Calculated properties

Calculations on C on Si's site next to Mg on Si's site in 4H-SiC (space group P63mc) (4H polytype, charge +1, spin 3/2, on the hexagonal site of Si and the quasi-cubic site of Si, about Cs symmetry, nucleus: C with 3 Si at 1.85 to 1.87 Å, with the most spin) with DD-PBE0 on HSE06 geometries yield an A<sub>iso</sub>(¹³C) of 33.5 MHz, a dipolar ¹³C hyperfine coupling constant T (A∥ = a<sub>iso</sub> + 2T) of 19.4 MHz and an integrated spin magnetization in the atom's Voronoi volume of 0.708 electrons.

With DD-PBE0 on HSE06 geometries, we obtain for Ga<sub>C</sub> in carbon (space group Fd-3m) (charge +1, spin 1, about C3v symmetry, nucleus: C with 3 C at 1.49 to 1.51 Å and 1 Ga at 1.82 Å, with the most spin, mean of 3 alike) (remark: probably depends on the cell's size) an A<sub>iso</sub>(¹³C) of 11.3 MHz, a dipolar ¹³C hyperfine coupling constant T (A∥ = a<sub>iso</sub> + 2T) of 13.7 MHz and an integrated spin magnetization in the atom's Voronoi volume of 0.225 electrons.